Simulation summary

BiNi2ScO6 [R3, No. 146] | r2SCAN+U | high-frequency edge of the phonon DOS: 642 1/cm | ω_LO,max at Γ: 634 1/cm | average phonon frequency: 343 1/cm | equivalent Debye temperature for the first phonon frequency moment: 657 K | widest phononic band gap: 24 1/cm | ZPE: 63.7 meV/atom
CuFeV4O12 [C2, No. 5] | r2SCAN+U | high-frequency edge of the phonon DOS: 972 1/cm | ω_LO,max at Γ: 955 1/cm | average phonon frequency: 385 1/cm | equivalent Debye temperature for the first phonon frequency moment: 738 K | widest phononic band gap: 77 1/cm | ZPE: 71.6 meV/atom